Simulation summary

crystal & symmetry & case & method & remark & result & observed \\
\hline
Al2Te2S3 & C2/m & - & rev-vdW-DF2 & - & conduction-band effective mass 0.53 m0 & - \\
PtIrNi2Al4 & Pmm2 & - & TPSS & doubtful: it includes the strain energy of another functional's geometry & enthalpy of formation -0.78 eV per atom & - \\
Ti3Si5Ge & C2 & -2.25% uniaxial strain along [100], other dimensions held & DFT-HSE06 & - & theoretical band gap 0.00 eV & - \\
S$_{2}$TeY$_{2}$ & I4/mmm & at the lattice parameters of Pr$_{2}$S$_{2}$Te & DFT-PBEsol & - & avg. NN distance r$_{NN}$ 2.849 Å; mean distance d$_{avg}$ of the 4 nearest atoms from the Y site 2.638 Å & - \\
Br$_{4}$Cl$_{2}$In$_{2}$Pd & I4/mmm & -0.5% [001] uniaxial strain & DFT (LDA) & - & volume 25.1 Å3/atom & - \\
Al$_{7}$As$_{6}$InP$_{2}$ & Pm & - & PET-OMAD-S (machine-learned potential) & - & volume 22.8 Å3/atom & - \\
Hg$_{2}$MgTe$_{4}$Zn & I$\bar{4}$ & at the lattice parameters of CdHg$_{2}$ZnTe$_{4}$ & MACE-MPA-0 (machine-learned potential) & - & C$_{44}$ 21.23 GPa; ν$_{VRH}$ 0.309; longitudinal acoustic velocity (polycrystalline average) 3.042 km s⁻¹; polycrystalline shear wave velocity 1.600 km s⁻¹; θ$_{D}$ from elastic constants 162.9 K & - \\
MgPt$_{5}$Sn & P4/mmm & - & rVV10 & - & volume 17.9 Å3/atom & - \\
wurtzite indium monoantimonide & P6$_{3}$mc & +1.12% shear deformation between [11$\bar{2}$0] and [0001] & r2SCAN+D3(BJ) & - & strain energy per atom 0.236 meV per atom; shear component of the stress tensor 0.199 GPa & - \\
Al$_{2}$Rb$_{2}$SSe$_{3}$ & P1 & at 3 gigapascals & DFT-HSE06 & - & volume 27.5 Å3/atom & - \\
C$_{6}$H$_{5}$BrN$_{2}$ & P$\bar{1}$ & at 1 gigapascals & r2SCAN+D4 & doubtful & conduction-band effective mass 3.00 m0 & - \\
FeNi$_{4}$Rh & Amm2 & - & DFT-PBEsol & - & enthalpy of formation -0.03 eV per atom & - \\
CoFeGaZr & F$\bar{4}$3m & - & optPBE-vdW & - & volume 13.9 Å3/atom & - \\
TiTa2S2Se4 & P3m1 & - & DFT (LDA) & - & DOS within ~0.2 eV of E$_{F}$ 0.728 states/eV per atom & - \\
GaHfNiPd & F$\bar{4}$3m & - & DFT-PBEsol & without LO-TO splitting & ω$_{max}$(Γ) 168 cm-1 & - \\
Ti3CoS6 & R3 & R3 order with 45% unlike pairs & DFT-PBEsol & - & theoretical band gap 0.00 eV & Co0.3333TiS2 (alloy): band gap 0 eV (a metal, no gap) \\
cobalt diselenide & C2/m & at 6 gigapascals & DFT-HSE06 & - & theoretical band gap 0.00 eV & CoSe2 (pyrite, Pa-3) at ambient pressure: band gap 0 eV (a metal, no gap) \\
CuMgRuZn & Pmmm & ε$_{biax}$ = +2.4% in the (001) plane & LAK & - & DOS within ~0.2 eV of E$_{F}$ 0.435 states/eV per atom; average Fermi velocity 4.386 10⁵ m/s & - \\
CuP$_{2}$U & I4/mmm & ε$_{biax}$ = +1.5% in the (001) plane & DFT-HSE06 & doubtful & volume 17.2 Å3/atom & - \\
Zn10SeSTe8 & C222 & - & PET-OMat-S (machine-learned potential) & - & bulk modulus B 45 GPa & - \\
ordered GeSe$_{0.25}$Te$_{0.75}$ & Pmc2$_{1}$ & - & DFT-HSE06 & - & theoretical minimum vertical band gap 0.797 eV & - \\
Hf2PtGe & P21/m & - & DFT-HSE06 & - & DOS within ~0.2 eV of E$_{F}$ 0.434 states/eV per atom & - \\
C3H6N6O5 & P21/c & at 1.5 GPa & r2SCAN+D3(BJ) & - & minimum optical phonon frequency ω$_{min}$ at the Γ point (imaginary modes negative) 40.11 cm-1 & - \\
Ag6BiPS6 & R3 & - & PET-OMAD-S (machine-learned potential) & - & Voigt–Reuss–Hill shear modulus 7.81 GPa; Young's modulus (Voigt–Reuss–Hill average) 21.96 GPa; C$_{11}$ 56.98 GPa; C$_{12}$ 39.34 GPa; C$_{13}$ 26.81 GPa; C$_{33}$ 53.00 GPa & - \\